DFT-PBEsol run on Ba2 Mo1 Se6 W5 (#6) finished: mixing enthalpy with respect to P63/m BaMo₃Se₃ and P63/m BaW₃Se₃ = -1.072 meV atom⁻¹